According to r²SCAN, tetragonal HfZrO4 (P4/mmm, No. 123) (remark: doubtful) has a mean electron mass of 0.89 electron masses.